Calculated properties

[PET-OMAD-S (machine-learned potential)] Ir-Pt-Al compound IrPt2Al2 in P-3m1: shear modulus (Hill average) = 77.71 GPa, Young's modulus (Hill average) = 205.5 GPa, elastic constant C11 = 311.4 GPa, elastic constant C12 = 144.6 GPa, elastic constant C13 = 133.2 GPa, elastic constant C33 = 292.2 GPa
[PBEsol] Ba-Sr-Pd-Ag compound BaSrPdAg in F-43m: bulk modulus = 37 GPa
[r2SCAN] MgCd2Hg2Te5 (magnesium cadmium mercury telluride) in I-4m2: lowest optical phonon at the zone centre (negative if imaginary) = 17.78 cm⁻¹
[HISS+SOC] TiRuGe (titanium ruthenium germanide) in P-6m2: density of states within about 0.2 eV of the Fermi level = 0.434 states/eV per atom, mean Fermi velocity = 4.969 10⁵ m/s
[MACE-MPA-0 (machine-learned potential)] AuAsTe4 in C2/m, +1.5% uniaxial strain along [100]: lowest optical phonon at the zone centre (negative if imaginary) = 38.53 cm⁻¹
[r2SCAN] Y3TiN4 in Cmmm: density = 5.841 g/cm³, mean distance to the nearest neighbour = 2.301 Å, lattice constant a = 6.700 Å, lattice constant b = 9.417 Å, lattice constant c = 3.340 Å, mean distance from the Ti site to its 6 nearest neighbours = 2.259 Å
[r2SCAN] BaAs3 in C2/m, +0.8% biaxial strain in the (001) plane: density of states within about 0.2 eV of the Fermi level = 0.048 states/eV per atom, energy relative to the unstrained cell = 0.862 meV/atom, mean in-plane stress, positive in tension = 0.627 GPa
[PBEsol] CuSnF6 (copper tin fluoride) in P-1, -3% uniaxial strain along [010]: net magnetic moment = 0.12 μB per atom
[PBEsol] Ca-Cu-Au-Bi compound Ca6CuAu2Bi3 in Immm: formation energy = -0.71 eV per atom
[GFN1-xTB (tight binding)] GeSi3 in Pmmn, +3% biaxial strain in the (001) plane: energy relative to the unstrained cell = 14.49 meV/atom, mean in-plane stress, positive in tension = 3.280 GPa
[PBEsol] InAl5PAs5 in Pmm2: calculated band gap = 1.21 eV
[PBEsol] Hf2AlSi2 (hafnium aluminum silicide) in Immm, -0.8% biaxial strain in the (010) plane (remark: without LO-TO splitting): highest zone-center phonon frequency = 452 cm⁻¹
[LDA (VWN)] Mg-Ir-Au compound Mg6Ir2Au in P-3m1: density of states within about 0.2 eV of the Fermi level = 0.412 states/eV per atom
[HISS] La-Lu-Sc-Cd compound LaLuScCd3 in I4/mmm, on the lattice of LaLuScAg3: density of states within about 0.4 eV of the Fermi level = 0.635 states/eV per atom
[r2SCAN+D3(BJ)] tetradymite Bi2Te2S: formation energy = -0.36 eV per atom
[r2SCAN] Ti3NbN4 in Pm-3m: bulk modulus = 302 GPa
[r2SCAN] Mo-Ru-Cu-Rh compound Mo2Ru3Cu2Rh in Amm2: density of states within about 0.2 eV of the Fermi level = 0.677 states/eV per atom
[HSE06] CdAs2 in I4122, -2.25% uniaxial strain along [110], other dimensions held: calculated smallest direct gap = 1.488 eV, energy relative to the unstrained cell = 3.246 meV/atom, uniaxial stress, positive in tension = -1.841 GPa
[SCAN+rVV10] FeRhCoSi (iron rhodium cobalt silicide) in F-43m, -2% uniaxial strain along [001]: calculated band gap = 0.00 eV
[LAK] SiSn in R-3m, +1% uniaxial strain along [0001], other dimensions held: density of states within about 0.2 eV of the Fermi level = 0.162 states/eV per atom, mean Fermi velocity = 4.480 10⁵ m/s
[SCAN] YScAg4 in Cmmm: volume = 19.6 Å³ per atom
[DD-r2SCANH+SOC] Bi3GaSe6 (bismuth gallium selenide) in R3m (remark: doubtful: the k-points may have missed a band edge, or a crossing of bands): calculated smallest direct gap = 0.379 eV
[N12-SX] cubic BaF2 in Fm-3m, started as fluorite: calculated band gap = 8.87 eV [lab value: band gap = 10.5 eV]
[vdW-DF3-opt2] LiNO2 in Amm2: volume = 12.2 Å³ per atom